Simulation summary

compound & case & theory & remark & mean energy of the lowest majority-spin Nb d level in the conduction band (above the valence band edge) [eV] & bottom of the lowest majority-spin Nb d level in the conduction band (above the valence band edge) [eV] & top of the lowest majority-spin Nb d level in the conduction band (above the valence band edge) [eV] & occupancy f of the lowest Nb-d level in the CB (majority spin) [%] & share on Nb of the lowest majority-spin Nb d level in the conduction band [%] \\
\hline
Nb-doped InGaZnO4 (R3m, 25% of Zn sites substituted, 3.1×10²¹ cm⁻³) & crystal with separate Ga and Zn layers, neutral dopants in a periodic supercell, undoped r2SCAN lattice parameters, without SOC & TASK on r²SCAN geometries & not checked against measurements; the valence band edge is ill-defined & 3.30 & 3.21 & 3.43 & 100 & 79 \\